DFT results

titanium iron nitride Ti₅FeN₆ in C2/m, V(N)⁰ defect (site 2 of 2), 36-atom cell; r2SCAN (remark: not the ground state); mean outward shift of the defect site's first shell of neighbours 0.053 Å; largest shift of a host atom 0.139 Å
strontium palladium sulfide SrPd₂S₄ in P2₁/m, V(Sr)⁰ defect, 28-atom cell; r2SCAN; mean outward shift of the defect site's first shell of neighbours 0.038 Å; largest shift of a host atom 0.215 Å
Y5Rh2Pt in Fmmm, neutral Pt vacancy, 32-atom cell; r2SCAN; mean outward shift of the defect site's first shell of neighbours 0.084 Å; largest shift of a host atom 0.146 Å
Sc₃PTe in P1̄, V(Sc)⁰ defect (site 1 of 3), 30-atom cell; r2SCAN; mean outward shift of the defect site's first shell of neighbours 0.092 Å; largest shift of a host atom 0.192 Å
titanium vanadium telluride Ti₃VTe₆ in R3̄, Te(Ti)⁰ defect (7-fold site), 30-atom cell; r2SCAN; mean outward shift of the defect site's first shell of neighbours 0.218 Å; largest shift of a host atom 0.787 Å
Cd3In2GeO8 in Cm, neutral O vacancy (site 7 of 8), 28-atom cell; PBEsol; mean outward shift of the defect site's first shell of neighbours -0.202 Å; largest shift of a host atom 0.372 Å
Hf3Cu2Zn3 in P-62m, neutral Cu-on-Zn antisite, 24-atom cell; r2SCAN; mean outward shift of the defect site's first shell of neighbours -0.026 Å; largest shift of a host atom 0.208 Å
silver manganese oxide AgMnO₂ in C2/m, V(Mn)⁰ defect, 36-atom cell; r2SCAN (remark: not the ground state); mean outward shift of the defect site's first shell of neighbours 0.205 Å; largest shift of a host atom 0.427 Å